DFT results

* CHCHCCO adsorbed on Ru(10-15): r²SCAN+rVV10//rev-vdW-DF2 (remark: the same calculation in rev-vdW-DF2 missed its lab check) energy of formation from CH4(g), H2O(g) and H2(g) 4.08 eV
* a 5-atom Al cluster on Si(111), with one H on each top Si atom: r²SCAN+rVV10 (remark: this method missed its lab check; reactions weren't searched for, so a lower one may exist) ΔE (surface-bond-breaking vs lowest-energy intact configuration) -2.43 eV
* (111)-oriented bixbyite In2O3 with a bare surface, C atom (in C5H7O2; bonded to O and 2 C; one of 2 alike) of reacted acetylacetone (enol) (split into C5H7O2 (on In) and H (on O)), adsorbate coverage of 0.56 per nm²: HSE06 ΔSCF on r²SCAN+rVV10 geometries (remark: other products may be lower; less sure, as electrons probably drifted into a level that the hole pulls down) BE(C 1s) relative to E_vac of the surface prior to adsorption (single-line experimental calibration) 292.48 eV
* He–Ne pair (neutral atoms, isolated), μ < 0 if Ne is δ−, lowest-energy electronic solution found: scalar-relativistic r²SCAN electric dipole moment μ(r = 0.05 Å) 0.28 D, electric dipole moment μ(r = 0.07 Å) 0.63 D, electric dipole moment μ(r = 0.1 Å) 1.32 D, electric dipole moment μ(r = 0.125 Å) 1.95 D, electric dipole moment μ(r = 0.15 Å) 2.49 D, electric dipole moment μ(r = 0.2 Å) 3.18 D
* AlTi in P4/mmm, S_i diffusion, parallel to [001], where diffusion is fastest: RPBE + harmonic transition-state theory on rescaled r²SCAN geometries and vibrations (remark: not checked against measurements; run without spin, though r2SCAN would give the crystal moments; most of the impurity would be trapped at vacancies, so a measured diffusivity would be lower) log10 of the diffusion coefficient in m²/s at 100 °C -29.6, log10 of the diffusion coefficient in m²/s at 400 °C -18.8, log10 of the diffusion coefficient in m²/s at 800 °C -13.7, activation energy for diffusion from the Arrhenius slope at 400 °C 1.80 eV, common logarithm of the diffusion frequency factor D₀ in m²/s at 400 °C -5.3
* rs-Zn0.67Mg0.33O with 2.08% Ge and 2.08% charge-compensating vacancies on the cation sites, fully relaxed, single Zn30Mg16GeO48 SQS: r²SCAN+rVV10 (remark: not checked against measurements) a 4.232 Å
* Ir in Fm-3m, C-C pair (interstitial C), 108-site supercell, 4.71 Å apart, sharing no host neighbours, each C beside 6 Ir: r2SCAN (remark: not checked against measurements; may not be converged with the k-mesh) pair binding energy (positive when binding is favorable) -0.038 eV
* three-step thermal ALD of rhodium on the Rh(111) surface with a Rh(hfacac)(CO)2–HI–H2 pulse sequence, doses: 10 Pa for 2 s then 100 Pa for 10 s then 100 Pa for 10 s, with 5 s purges, hfac: hexafluoroacetylacetonate: a mean-field microkinetic model on r²SCAN+rVV10//rev-vdW-DF2 (worse than guessing on published processes) (remark: this model missed its lab check; the model has no sink for the precursor's carbon, so any that stays limits growth; no sign that the precursor is stable; the slab's lower magnetic state isn't used) highest temperature of the ALD window, scanned from 50 to 400 °C 400 °C